## InGaZnO4 quenched into the amorphous state at 270 K ps⁻¹, O atom (bonded to 1 In, 2 Ga and 1 Zn; 3.15 Å from the defect) at an O vacancy holding one H (charge +1; as H on metal; the missing O was bonded to 2 In and 2 Ga; nearest metals Ga at 1.9 Å, In at 2.2 Å, Ga at 2.6 Å, In at 2.8 Å and In at 3.5 Å)
LAK on r²SCAN geometries results
remark: such values missed their lab check; a learned potential made the glass
NQCC C_Q for ¹⁷O: -2.42 MHz

## amorphous multicomponent oxide with In, Ga and Zn cations in a mole ratio of 10:1:1, O atom (bonded to 3 In at 2.06 to 2.19 Å), defect-free, quenched sample 2
r²SCAN results
remark: such values missed their lab check; a learned potential made the glass
NQCC C_Q for ¹⁷O: 5.84 MHz
ηQ: 0.39

## indium gallium oxide (amorphous, 1 In per 2 Ga), O atom (bonded to 2 In and 2 Ga at 1.83 to 2.24 Å), defect-free, quenched sample 2
HSE06 on r²SCAN geometries results
remark: such values missed their lab check; a learned potential made the glass
NQCC C_Q for ¹⁷O: -2.58 MHz

## indium gallium oxide (amorphous, 1 In per 1 Ga), O atom (bonded to 4 In; 3.76 Å from the defect) at an O vacancy (charge +2; the missing O was bonded to 2 In and 1 Ga; nearest metals Ga at 2.5 Å, In at 2.5 Å, In at 2.6 Å, Ga at 2.7 Å and In at 3.4 Å)
HSE06 on r²SCAN geometries results
remark: such values missed their lab check; a learned potential made the glass
NQCC C_Q for ¹⁷O: 2.92 MHz

## indium zinc oxide (amorphous, 1 In per 3 Zn), O atom (bonded to 2 In and 2 Zn; to 2 In and 1 Zn without the defect; 2.94 Å from the defect) at interstitial H (charge +1; as a hydroxyl; nearest metals Zn at 2.5 Å, Zn at 2.5 Å, Zn at 2.6 Å, Zn at 2.6 Å and Zn at 2.6 Å)
LAK on r²SCAN geometries results
remark: such values missed their lab check; a learned potential made the glass; includes a lasting rearrangement of the glass; the sign means little, as η is near 1
NQCC C_Q for ¹⁷O: -3.11 MHz

## Ga2O3 in the amorphous phase, O atom (neighbours Ga at 1.83 Å (which has 4 O), Ga at 1.84 Å (4 O), Ga at 1.86 Å (4 O); 2.45 Å from the defect) at an O vacancy holding one H (charge +1; as H on metal; the missing O was bonded to 3 Ga; nearest metals Ga at 1.8 Å, Ga at 1.8 Å, Ga at 2.6 Å, Ga at 3.1 Å and Ga at 3.4 Å)
HSE06 on r²SCAN geometries results
remark: such values missed their lab check; a learned potential made the glass
NQCC C_Q for ¹⁷O: 6.41 MHz
ηQ: 0.46

## amorphous In-Ga-Zn oxide (In:Ga:Zn = 5:1:3), O atom (of a hydroxyl; neighbours Ga at 1.89 Å (which has 4 O), In at 2.16 Å (6 O); H at 1.010 Å; 1.01 Å from the defect) at interstitial H (charge -1; as a hydroxyl; nearest metals Ga at 2.4 Å, Ga at 2.5 Å, In at 2.6 Å, Zn at 3.0 Å and In at 3.1 Å)
LAK on r²SCAN geometries results
remark: such values missed their lab check; a learned potential made the glass; it may ionize in a larger cell; metals trap two of the electrons, and in HSE06 such forms are almost never as stable as charge +1; includes a lasting rearrangement of the glass; the sign means little, as η is near 1
NQCC C_Q for ¹⁷O: 4.95 MHz
ηQ: 0.95

## amorphous multicomponent oxide with In, Ga and Zn cations in a mole ratio of 3:1:2, O atom (bonded to 2 In, 1 Ga and 1 Zn at 1.93 to 2.20 Å), defect-free, quenched sample 7
LAK on r²SCAN geometries results
remark: such values missed their lab check; a learned potential made the glass
NQCC C_Q for ¹⁷O: 1.01 MHz

## amorphous Ga-Zn oxide (Ga:Zn = 1:1), O atom (bonded to 3 Ga; 3.41 Å from the defect) at interstitial H (charge +1; as a hydroxyl; nearest metals Zn at 2.3 Å, Zn at 2.4 Å, Zn at 2.5 Å, Zn at 2.8 Å and Zn at 3.2 Å)
HSE06 on r²SCAN geometries results
remark: such values missed their lab check; a learned potential made the glass
NQCC C_Q for ¹⁷O: 4.17 MHz

## amorphous In-Ga-Zn oxide (In:Ga:Zn = 4:2:3), O atom (bonded to 3 In and 1 Zn; 3.77 Å from the defect) at an O vacancy (charge 0; the missing O was bonded to 4 In; nearest metals In at 2.2 Å, In at 2.2 Å, In at 2.4 Å, In at 2.4 Å and In at 3.1 Å)
HSE06 on r²SCAN geometries results
remark: such values missed their lab check; a learned potential made the glass
NQCC C_Q for ¹⁷O: 4.06 MHz

## In2O3 in the amorphous phase, O atom (bonded to 4 In at 2.03 to 2.21 Å), defect-free, quenched sample 1
r²SCAN results
remark: such values missed their lab check; a learned potential made the glass
NQCC C_Q for ¹⁷O: -2.52 MHz
ηQ: 0.65

## amorphous multicomponent oxide with In, Ga and Zn cations in a mole ratio of 1:2:1, O atom (bonded to 3 In and 1 Ga; 3.89 Å from the defect) at an O vacancy holding one H (charge -1; as H on metal; the missing O was bonded to 3 In and 1 Ga; nearest metals Ga at 2.3 Å, In at 2.3 Å, In at 2.4 Å, In at 2.5 Å and Zn at 3.1 Å)
r²SCAN results
remark: such values missed their lab check; a learned potential made the glass; it may ionize in a larger cell; metals trap two of the electrons, and in HSE06 such forms are almost never as stable as charge +1; includes a lasting rearrangement of the glass
NQCC C_Q for ¹⁷O: 2.98 MHz
ηQ: 0.10